Simulation summary

[DD-PBE0 on HSE06 geometries] c-In₂O₃, Mo_In center, charge +1, spin 1, on the In site with 6 O at a mean 2.19 Å, about C2 symmetry, nucleus: In with 6 O at 2.17 to 2.27 Å, 3.38 Å from the atom with the most spin, mean of 2 alike: indium-115 quadrupole coupling constant eQV_zz/h = 177 MHz, site spin magnetisation (Voronoi-cell integration) = 0.009 electrons